Simulation summary

According to r²SCAN+rVV10//rev-vdW-DF2, the reaction Rh(cod)(Cp)* → Rh(cyclo[CCHCHCHCH])(cod)* + H* on Rh(111) precovered with 10.2 H per nm² (1.57 nm² cell, cod: 1,5-cyclooctadiene) (remark: the same calculation in rev-vdW-DF2 missed its lab check on clean surfaces' barriers; the barrier may be too high, as the path starts above the reactants' lowest state; the slab's lower magnetic state isn't used) has an energy barrier for the surface reaction from the adsorbed initial state of 0.45 eV and an E_TS(covered) − E_TS(clean), both relative to the gas phase of 0.07 eV.

According to r²SCAN+rVV10//rev-vdW-DF2, the decomposition SiI3CH2CHCH2* → SiI2CH2CHCH2* + I* over Ni-terminated δ-Ni2Si(100), indexed with b < a < c (remark: the same calculation in rev-vdW-DF2 missed its lab check) has an energy barrier for the surface reaction from the adsorbed initial state of 0.44 eV and a transition-state energy referenced to the vapour-phase reactant of -2.26 eV.

According to RPBE//rev-vdW-DF2, the reaction BH2Cl* → BHCl* + H* on Ru(0001) has an energy barrier for the surface reaction from the adsorbed initial state of 0.19 eV and a transition-state energy referenced to the vapour-phase reactant of -1.59 eV.

According to rev-vdW-DF2, the reaction SiBr2Cl* → SiBr2* + Cl* on Si-terminated ZrSi2(021) (axes c < a < b) (remark: this method missed its lab check; the saddle has no imaginary mode on a rigid slab; the surface itself rearranges) has an energy barrier for the surface reaction from the adsorbed initial state of 0.43 eV.